Computed values

Formula	Space group	System	Functional	Remark	Result
L-Mg2NF	-	electrons	HSE06 + SOC	-	thermoelectric power (TEP) at 900 K with doping of 1e+18 per cubic centimetre -487 μV/K; thermoelectric power (TEP) at 900 K with doping of 1e+19 per cubic centimetre -292 μV/K; thermoelectric power (TEP) at 900 K with doping of 1e+20 per cubic centimetre -120 μV/K
Ba4Te3Se	Cmmm	holes	r²SCAN + SOC	-	max. power factor/τ (Seebeck magnitude ≥ 100 μV/K, T = 600 K) 21 ×10¹⁰ W/(m K² s)
RuTeSe	P213	at 600 K	r²SCAN	-	phonon thermal conductivity 7.5 W/(m·K); κ_L (isotopically pure) 7.9 W/(m·K); lattice thermal conductivity at a crystallite size of 100 nm 5.3 W/(m·K); phononic thermal diffusivity 3.7 mm²/s; C_V/V 2.04 MJ/(m³ K); anharmonic phonon linewidth as a percentage of phonon frequency (weighted by heat capacity) 0.52
orthorhombic SrYAgSe2S	Cmcm, no. 63	evaluated at temperature T = 600 K	r²SCAN	-	cubic-to-harmonic force ratio in percent at classical thermal displacements 30; percentage of the inverse lifetime of heat-carrying phonons due to four-phonon collisions 22; Wigner coherence term as a percentage of total κ_L 21
monoclinic Ga3AsTe2Se	Cm, no. 8	-	r²SCAN+rVV10	without LO-TO splitting	highest Γ-point phonon frequency 281 1/cm
YAg(CO3)2	C2/c	electrons	r²SCAN + SOC	-	maximum power factor per unit relaxation time (PF/τ) at 300 K 3.9 ×10¹⁰ W/(m K² s); maximum power factor per unit relaxation time (PF/τ) at 600 K 10 ×10¹⁰ W/(m K² s); maximum power factor per unit relaxation time (PF/τ) at 900 K 18 ×10¹⁰ W/(m K² s)
cubic Sc2(CO3)3	I2_13, no. 199	-	HSE	-	high-frequency dielectric constant 2.84; optical refractive index 1.68; refractive index anisotropy (Δn) 0.000; sub-bandgap reflectance 0.065; electronic part of the polarisability (α_el) 15.5 Å³ per formula unit
tetragonal ZnTiN2	I-42d, no. 122	-	r²SCAN	-	Fröhlich polaron constant α of conduction electrons 0.723; electron polaron binding energy 64 meV; m*_pol (electron) 0.84 m₀; hole–LO-phonon Fröhlich coupling α_h 0.864; E_bind of the hole polaron 76 meV; effective mass of the hole polaron 1.2 m₀
cubic Mg3Ta2Al18	Fd-3m, no. 227	-	r²SCAN	-	1D u_rms(Mg) at 298 K 0.119 Å; 1D u_rms(Ta) at 298 K 0.054 Å; 1D u_rms(Al) at 298 K 0.091 Å
orthorhombic Ba2MgAsP	Cmc2_1, no. 36	-	r²SCAN+rVV10	-	lattice vibrational free energy at 50 K 26 meV atom⁻¹; lattice vibrational free energy at 100 K 21 meV atom⁻¹; lattice vibrational free energy at 200 K -2 meV atom⁻¹; lattice vibrational free energy at 298 K -36 meV atom⁻¹; lattice vibrational free energy at 600 K -183 meV atom⁻¹; lattice vibrational free energy at 1000 K -439 meV atom⁻¹
monoclinic Sr4Cu2O7	P2_1/c, no. 14	evaluated at temperature T = 300 K	r²SCAN	-	phonon thermal conductivity 4.0 W/(m·K); κ_L (isotopically pure) 4.0 W/(m·K); lattice thermal conductivity at a crystallite size of 100 nm 2.8 W/(m·K); phononic thermal diffusivity 1.6 mm²/s; C_V/V 2.50 MJ/(m³ K); anharmonic phonon linewidth as a percentage of phonon frequency (weighted by heat capacity) 2.8
monoclinic PdAg2	C2/m, no. 12	-	r²SCAN	-	bulk resistivity at room temperature 2 uOhm cm
orthorhombic MnCo4Ga3	Pmmm, no. 47	-	GGA-PBEsol	-	majority-spin plasma energy 2.5 eV; density of states at the Fermi energy in the majority spin channel 0.33 per eV per atom; majority-spin electron–phonon coupling constant λ 0.23; transport EPC parameter in the majority spin channel 0.23; minority-spin plasma energy 1.6 eV; minority-spin electronic density of states N_↓(E_F) 0.15 per eV per atom
monoclinic CuSc2B4O10	P2_1/c, no. 14	evaluated at temperature T = 600 K	r²SCAN	-	cubic-to-harmonic force ratio in percent at classical thermal displacements 15; percentage of the inverse lifetime of heat-carrying phonons due to four-phonon collisions 10; Wigner coherence term as a percentage of total κ_L 28
hexagonal La3(TeO6)(BO3)	P6_3, no. 173	electrons	HSE06 + SOC	-	thermoelectric power (TEP) at 600 K with doping of 1e+18 per cubic centimetre -587 μV/K; thermoelectric power (TEP) at 600 K with doping of 1e+19 per cubic centimetre -390 μV/K; thermoelectric power (TEP) at 600 K with doping of 1e+20 per cubic centimetre -202 μV/K; thermoelectric power (TEP) at 600 K with doping of 1e+21 per cubic centimetre -57 μV/K
cubic Mg6ZrS8	Fm-3m, no. 225	evaluated at temperature T = 600 K	r²SCAN	-	median mean free path (MFP) of heat-conducting phonons 9.5 nm; median group velocity v_g of the heat carriers 3.3 km s⁻¹; κ-weighted median phonon relaxation time 2.5 ps
Al2GeSe	I-42d	-	r²SCAN	-	1D u_rms(Al) at 298 K 0.102 Å; 1D u_rms(Ge) at 298 K 0.096 Å; 1D u_rms(Se) at 298 K 0.091 Å
monoclinic KBiP2S6	P2_1, no. 4	electrons	r²SCAN + SOC	-	thermoelectric power (TEP) at 900 K with doping of 1e+18 per cubic centimetre -723 μV/K; thermoelectric power (TEP) at 900 K with doping of 1e+19 per cubic centimetre -525 μV/K; thermoelectric power (TEP) at 900 K with doping of 1e+20 per cubic centimetre -326 μV/K; thermoelectric power (TEP) at 900 K with doping of 1e+21 per cubic centimetre -121 μV/K
orthorhombic K3Y(BO3)2	Pnnm, no. 58	-	r²SCAN	-	enthalpy of formation -2.7 eV per atom
Bi5Al3Br12	R-3c	-	r²SCAN+rVV10	-	maximum phonon frequency 423 1/cm; highest Γ-point LO phonon wavenumber 423 1/cm
phase Egg (AlSiO3(OH))	-	evaluated at temperature T = 300 K	r²SCAN	-	median mean free path (MFP) of heat-conducting phonons 34 nm; median group velocity v_g of the heat carriers 5.7 km s⁻¹; κ-weighted median phonon relaxation time 5.4 ps
trigonal Mo2Te3Se	P3m1, no. 156	holes	HSE06 + SOC	-	thermoelectric power (TEP) at 600 K with doping of 1e+18 per cubic centimetre 644 μV/K; thermoelectric power (TEP) at 600 K with doping of 1e+19 per cubic centimetre 447 μV/K; thermoelectric power (TEP) at 600 K with doping of 1e+20 per cubic centimetre 250 μV/K; thermoelectric power (TEP) at 600 K with doping of 1e+21 per cubic centimetre 77 μV/K
BaPt2	Fd-3m	-	r²SCAN	-	bulk resistivity at room temperature 29 uOhm cm
M-type LuTaO4	C2/c	-	r²SCAN	-	mean linear thermal expansivity at 100 K 3.8 ppm/K; mean linear thermal expansivity at 200 K 6.2 ppm/K; mean linear thermal expansivity at 300 K 7.4 ppm/K; mean linear thermal expansivity at 400 K 8.1 ppm/K; mean linear thermal expansivity at 500 K 8.4 ppm/K; mean linear thermal expansivity at 700 K 8.7 ppm/K